compound & space group & theory & result \\
\hline
KNa3Pa4O12 & Im-3 & r2SCAN & field gradient Vzz (K) 0.00 ×10²¹ V/m²; field gradient Vzz (Na) 2.18 ×10²¹ V/m²; field gradient's asymmetry (Na) 0.05; quadrupole coupling size (Na) 5.47 MHz; highest NQR line (Na) 2.74 MHz; field gradient Vzz (Pa) 3.01 ×10²¹ V/m² \\
Ba$_{4}$AuIn$_{2}$ & I4/mmm & r2SCAN & field gradient Vzz (Ba) 2.79 ×10²¹ V/m²; field gradient's asymmetry (Ba) 0.34; quadrupole coupling size (Ba) 15.9 MHz; highest NQR line (Ba) 8.11 MHz; field gradient Vzz (In) -15.7 ×10²¹ V/m²; field gradient's asymmetry (In) 0.00 \\
LaBi$_{3}$Cr$_{4}$O$_{12}$ & Pm & r2SCAN+U & field gradient Vzz (La) 9.78 ×10²¹ V/m²; field gradient's asymmetry (La) 0.95; quadrupole coupling size (La) 48.7 MHz; highest NQR line (La) 9.43 MHz \\
Hg$_{3}$CdS$_{4}$ & Pmn2$_{1}$ & r2SCAN+rVV10 & field gradient Vzz (Cd) 0.28 ×10²¹ V/m²; field gradient's asymmetry (Cd) 0.36 \\
ScPdCu4 & F-43m & r2SCAN & field gradient Vzz (Sc) 0.00 ×10²¹ V/m²; field gradient Vzz (Pd) 0.00 ×10²¹ V/m²; field gradient Vzz (Cu) -2.92 ×10²¹ V/m²; field gradient's asymmetry (Cu) 0.00; quadrupole coupling size (Cu) 15.6 MHz; highest NQR line (Cu) 7.78 MHz \\
MoPt2-type VPt$_{2}$ & Immm & r2SCAN & field gradient Vzz (V) 3.01 ×10²¹ V/m²; field gradient's asymmetry (V) 0.53; quadrupole coupling size (V) 3.79 MHz; highest NQR line (V) 0.787 MHz \\
MgAs$_{4}$ & P2$_{1}$/c & r2SCAN & field gradient Vzz (Mg) 1.90 ×10²¹ V/m²; field gradient's asymmetry (Mg) 0.18; quadrupole coupling size (Mg) 9.15 MHz; highest NQR line (Mg) 2.73 MHz \\
ScHf$_{5}$Co$_{6}$ & Cmmm & r2SCAN & field gradient Vzz (Sc) -0.14 ×10²¹ V/m²; field gradient's asymmetry (Sc) 0.22; quadrupole coupling size (Sc) 0.721 MHz; highest NQR line (Sc) 0.154 MHz \\
Rb$_{2}$TeSe$_{4}$ & C2/m & r2SCAN+rVV10 & field gradient Vzz (Se) 49.0 ×10²¹ V/m²; field gradient's asymmetry (Se) 0.78 \\
RhPd2Zn3Ga3 & P-62m & r2SCAN & field gradient Vzz (Rh) 3.06 ×10²¹ V/m²; field gradient's asymmetry (Rh) 0.00; field gradient Vzz (Pd) -2.48 ×10²¹ V/m²; field gradient's asymmetry (Pd) 0.00; quadrupole coupling size (Pd) 39.6 MHz; highest NQR line (Pd) 11.9 MHz \\
Mn$_{2}$Co$_{2}$Ni$_{2}$InGa & P$\bar{4}$m2 & r2SCAN & field gradient Vzz (Co) -0.86 ×10²¹ V/m²; field gradient's asymmetry (Co) 0.39; quadrupole coupling size (Co) 8.75 MHz; highest NQR line (Co) 1.85 MHz; field gradient Vzz (Ni) -0.38 ×10²¹ V/m²; field gradient's asymmetry (Ni) 0.36 \\
Ni12Zn3Al & P4/mmm & r2SCAN & field gradient Vzz (Al) -0.17 ×10²¹ V/m²; field gradient's asymmetry (Al) 0.00; quadrupole coupling size (Al) 0.590 MHz; highest NQR line (Al) 0.177 MHz \\